Computed values

According to transition-state theory on r2SCAN+rVV10 (no better than guessing on published processes), the initial uptake of tetrakis(dimethylamido)hafnium after the inhibitor hexamethyldisilazane (100 Pa; a layer with a one-molecule gap in each cell wherever it stays) on clean W(110) vs. amorphous HfO2 with 6.7 OH/nm² (precursor gas at 10 Pa) (remark: this method missed its lab check on sticking probabilities; first steps on ideal surfaces, not a film's selectivity; one patch of a glass that a learned potential made; this approach missed its lab check on selectivity) has a log10 of the W(110)/HfO2 uptake rate ratio at 150 °C of 0.0, a log10 of the W(110)/HfO2 uptake rate ratio at 250 °C of 0.0 and a log10 of the W(110)/HfO2 uptake rate ratio at 350 °C of -0.1.